With MACE-MPA-0+D3(BJ) (machine-learned potential), we obtain for a (100)-oriented surface of Al6P5Sb (C2) (slab thickness = 17.7 Å) a surface energy per unit area of 1.10 J/m2. With LDA, we obtain for the (100) surface of Sc2Cu2In (P4/mbm) (7.1 Å film) (remark: doubtful: it includes the strain energy of another functional's geometry) a surface energy per unit area of 1.73 J/m2. With HSE06, we obtain for the (100) surface of RbAgI2 (I-4m2) (6.7 Å film) (remark: doubtful: the cell's symmetry or starting geometry may have kept it from a lower structure) a surface energy per unit area of 0.22 J/m2. Calculations on the (101) surface of Sc2Pt2In (P4/mbm) (12.1 Å film) with PBEsol yield a surface energy per unit area of 1.53 J/m2. With SevenNet-l3i5 (machine-learned potential), we obtain for a (100)-oriented surface of MnCo5Zn2 (I4/mmm) (slab thickness = 10.0 Å) a surface energy per unit area of 1.38 J/m2. With WC, we obtain for the (001) surface of KGaH2 (Cmcm) (18.0 Å film) (remark: doubtful: it includes the strain energy of another functional's geometry) a surface energy per unit area of 0.62 J/m2. With r2SCAN, we obtain for a (10-10)-oriented surface of TaMo5 (P-3m1) (slab thickness = 15.5 Å) a surface energy per unit area of 3.23 J/m2. With BLYP, we obtain for a (11-20)-oriented surface of BaIrSbO6 (P312) (slab thickness = 5.3 Å) (remark: doubtful: it includes the strain energy of another functional's geometry) a surface energy per unit area of 0.65 J/m2. Calculations on a (11-20)-oriented surface of Ta3MoGa2C2 (P3m1) (slab thickness = 7.7 Å) with PET-MAD-S 1.6 (machine-learned potential) yield a surface energy per unit area of 2.66 J/m2. With MS-B86bl, we obtain for a (001)-oriented surface of IrAl3 (Cmcm) (slab thickness = 4.2 Å) (remark: doubtful: it includes the strain energy of another functional's geometry) a surface energy per unit area of 1.90 J/m2. With WC, we obtain for a (110)-oriented surface of CsCl-type RhGa (slab thickness = 8.5 Å) (remark: doubtful: it includes the strain energy of another functional's geometry) a surface energy per unit area of 1.51 J/m2. Calculations on the (11-20) surface of Zn2STe (R3m) (6.1 Å film) with r2SCAN yield a surface energy per unit area of 0.33 J/m2.